DFT results

compound; symmetry; case; functional; remark; result; measured
demicheleite-(Cl) (BiSCl); -; point defect Mg_Bi, 12.5% Mg-doped; DFT-LDA; -; "computed largest energy gap near the Fermi level 1.488 eV; computed HOMO-LUMO gap 0.000 eV"; undoped BiSCl (SbSI type, Pnma): band gap 1.89 eV
magnesium palladium antimonide (Mg2Pd3Sb); P-3m1; (11-20) surface plane, 4.5 Å thick film; r²SCAN+D3(BJ); doubtful; electron work function 4.1 eV; -
SnSi3C2Ge2; C2; -; PBEsol+D3(BJ); -; "computed largest energy gap near the Fermi level 0.261 eV; computed HOMO-LUMO gap 0.261 eV"; -
rubidium gadolinium copper sulfide (RbGd2CuS4); Cmcm; point defect Lu_Gd, 12.5% Lu-doped; GGA-PBEsol; -; "a 3.942 Å; unit-cell parameter b 13.64 Å; c 13.59 Å; doped-site bond distance d_avg, averaged over the 6 nearest neighbours 2.695 Å; per-atom volume change ΔV/V0 -0.808 %"; -
Ir-Co-Ni-Al compound Ir2CoNiAl4; P4/mmm; -; LDA (VWN); -; "N(E) within ~0.4 eV of EF 0.429 states/eV per atom; maximum spin magnetic moment on a single atom 0.000 Bohr magnetons"; -
CsRbBr2F12; R-3m; -; vdW-DF; doubtful: it includes the strain energy of another functional's geometry; mixing enthalpy with respect to R-3m CsBrF6 and R-3m RbBrF6 1.058 meV/atom; -
C1 Si4 Sn3; P-4m2; -; rMS-RPBEl; -; N(E) within ~0.4 eV of EF 0.225 states/eV per atom; -
Yb-Cu compound YbCu2; P6_3/mmc; point defect Cu_Yb^0, 36-atom supercell, Yb-rich conditions; HSE; doubtful: it includes the strain energy of another functional's geometry; E_form -0.1 eV; -
Cd7 S2 Se6 Sn1; P1; point defect V_Cd^0 (site 5 of 7), cell size N_atoms = 32; r²SCAN; -; "mean outward NN displacement Δr around the defect 0.011 Å; maximum change in position of a host atom 0.162 Å"; -
PbHgZn2Te4; Pmm2; neutral Hg-on-Pb antisite, 32-atom cell; GGA-PBEsol; -; "computed largest energy gap near the Fermi level 0.589 eV; computed HOMO-LUMO gap 0.589 eV"; -
Hf-Ta-Al compound HfTa2Al2; P4/mbm; (100) surface plane, 10.7 Å thick film; MACE-MPA-0 (machine-learned potential); -; surface energy per unit area 2.2 J m-2; -
Cu3AgGe4P4S4; R3m; -; HSE; doubtful: it includes the strain energy of another functional's geometry; mixing enthalpy with respect to R3m CuGePS and R3m AgGePS 13.37 meV/atom; -
magnesium zinc oxide (Mg3Zn4O7); Imm2; point defect La_Mg (site 2 of 2), 1/6 substitution; GGA-PBEsol; -; energy of substitution 0.0 eV; -
Ca1 N4 P2; Cc; -; r²SCAN+D3(BJ); -; "computed largest energy gap near the Fermi level 4.097 eV; computed HOMO-LUMO gap 4.097 eV"; -
ordered Hf0.5Ti0.5Al1.875Ga0.125; Cm; two solute atoms far from each other; PET-MAD-S 1.6 (machine-learned potential); -; pair binding energy (negative = bound) -0.019 eV; -
manganese zinc tin oxide (MnZnSnO4); Imma; point defect Pb_Sn, 1/4 substitution; r²SCAN; doubtful: the cell may not be fully relaxed; "degree of spin polarisation around EF 1.47 %; total magnetic moment per cell 0.165 Bohr magnetons; maximum spin magnetic moment on a single atom 4.119 Bohr magnetons"; -